crystal; symmetry; method; result
triclinic chromium aluminum silicide (Cr4Al8Si3); P-1; r2SCAN meta-GGA; "ħω_p 0.85 eV; v_F,rms 1.45 ×10⁵ m/s; product of resistivity and mean free path 106 ×10⁻¹⁶ Ω m²; minimum plasma frequency 0.77 eV; largest principal plasma frequency 0.91 eV; best-axis ρλ 93.9 ×10⁻¹⁶ Ω m²"
Tl6PaCl12; R-3; r2SCAN+rVV10; "ħω_p 0.62 eV; v_F,rms 0.87 ×10⁵ m/s; product of resistivity and mean free path 120 ×10⁻¹⁶ Ω m²; minimum plasma frequency 0.20 eV; largest principal plasma frequency 0.74 eV; best-axis ρλ 84.3 ×10⁻¹⁶ Ω m²"
tetragonal intermetallic SrHfPt; P4/nmm; r2SCAN meta-GGA; "ħω_p 3.50 eV; v_F,rms 4.15 ×10⁵ m/s; product of resistivity and mean free path 17.7 ×10⁻¹⁶ Ω m²; minimum plasma frequency 1.57 eV; largest principal plasma frequency 4.14 eV; best-axis ρλ 12.6 ×10⁻¹⁶ Ω m²"
PtTl2; I4/mcm; r2SCAN meta-GGA; "ħω_p 4.91 eV; v_F,rms 7.49 ×10⁵ m/s; product of resistivity and mean free path 16.8 ×10⁻¹⁶ Ω m²; minimum plasma frequency 4.24 eV; largest principal plasma frequency 5.22 eV; best-axis ρλ 15.1 ×10⁻¹⁶ Ω m²"
trigonal intermetallic Sc3Pt2Zn; P-3m1; r2SCAN meta-GGA; "ħω_p 4.76 eV; v_F,rms 5.44 ×10⁵ m/s; product of resistivity and mean free path 12.5 ×10⁻¹⁶ Ω m²; minimum plasma frequency 3.83 eV; largest principal plasma frequency 5.17 eV; best-axis ρλ 10.8 ×10⁻¹⁶ Ω m²"
trigonal Ti3PO2; P-3m1; r2SCAN meta-GGA; "ħω_p 2.69 eV; v_F,rms 2.62 ×10⁵ m/s; product of resistivity and mean free path 19.3 ×10⁻¹⁶ Ω m²; minimum plasma frequency 2.44 eV; largest principal plasma frequency 2.81 eV; best-axis ρλ 17.9 ×10⁻¹⁶ Ω m²"
rhombohedral silver titanium selenide (AgTi3Se6); R-3; r2SCAN meta-GGA; "ħω_p 2.21 eV; v_F,rms 3.04 ×10⁵ m/s; product of resistivity and mean free path 32.3 ×10⁻¹⁶ Ω m²; minimum plasma frequency 0.94 eV; largest principal plasma frequency 2.62 eV; best-axis ρλ 23.0 ×10⁻¹⁶ Ω m²"
orthorhombic strontium yttrium sulfide (SrY3S4); Cmmm; r2SCAN meta-GGA; "ħω_p 4.91 eV; v_F,rms 7.38 ×10⁵ m/s; product of resistivity and mean free path 15.9 ×10⁻¹⁶ Ω m²; minimum plasma frequency 4.77 eV; largest principal plasma frequency 5.11 eV; best-axis ρλ 15.0 ×10⁻¹⁶ Ω m²"
tetragonal intermetallic V2MoFe; P4/mmm; r2SCAN meta-GGA; "ħω_p 5.63 eV; v_F,rms 5.17 ×10⁵ m/s; product of resistivity and mean free path 8.77 ×10⁻¹⁶ Ω m²; minimum plasma frequency 5.59 eV; largest principal plasma frequency 5.73 eV; best-axis ρλ 8.71 ×10⁻¹⁶ Ω m²"
orthorhombic intermetallic YScFe10; Pmmm; r2SCAN meta-GGA; "ħω_p 3.98 eV; v_F,rms 3.46 ×10⁵ m/s; product of resistivity and mean free path 14.6 ×10⁻¹⁶ Ω m²; minimum plasma frequency 3.87 eV; largest principal plasma frequency 4.13 eV; best-axis ρλ 13.2 ×10⁻¹⁶ Ω m²"
cubic intermetallic YNi4Pd; F-43m; r2SCAN meta-GGA; "ħω_p 3.27 eV; v_F,rms 2.40 ×10⁵ m/s; product of resistivity and mean free path 12.2 ×10⁻¹⁶ Ω m²; spin polarization of the current -10 %"
Y5TeS4; C2/m; r2SCAN meta-GGA; "ħω_p 4.15 eV; v_F,rms 5.84 ×10⁵ m/s; product of resistivity and mean free path 17.7 ×10⁻¹⁶ Ω m²; minimum plasma frequency 3.41 eV; largest principal plasma frequency 4.55 eV; best-axis ρλ 15.2 ×10⁻¹⁶ Ω m²"
YIrGa2; Cmcm; r2SCAN meta-GGA; "ħω_p 4.66 eV; v_F,rms 5.06 ×10⁵ m/s; product of resistivity and mean free path 12.4 ×10⁻¹⁶ Ω m²; minimum plasma frequency 4.15 eV; largest principal plasma frequency 5.34 eV; best-axis ρλ 9.96 ×10⁻¹⁶ Ω m²"
monoclinic intermetallic La4CoZn2; P21/m; r2SCAN meta-GGA; "ħω_p 2.24 eV; v_F,rms 2.55 ×10⁵ m/s; product of resistivity and mean free path 26.5 ×10⁻¹⁶ Ω m²; minimum plasma frequency 1.91 eV; largest principal plasma frequency 2.52 eV; best-axis ρλ 21.2 ×10⁻¹⁶ Ω m²"
orthorhombic Cm4NiRh3; Pmm2; r2SCAN meta-GGA; "ħω_p 3.02 eV; v_F,rms 4.14 ×10⁵ m/s; product of resistivity and mean free path 24.0 ×10⁻¹⁶ Ω m²; minimum plasma frequency 2.74 eV; largest principal plasma frequency 3.45 eV; best-axis ρλ 19.2 ×10⁻¹⁶ Ω m²"
SmCd2; P6/mmm; r2SCAN meta-GGA; "ħω_p 4.79 eV; v_F,rms 5.61 ×10⁵ m/s; product of resistivity and mean free path 12.8 ×10⁻¹⁶ Ω m²; minimum plasma frequency 4.17 eV; largest principal plasma frequency 5.83 eV; best-axis ρλ 8.44 ×10⁻¹⁶ Ω m²"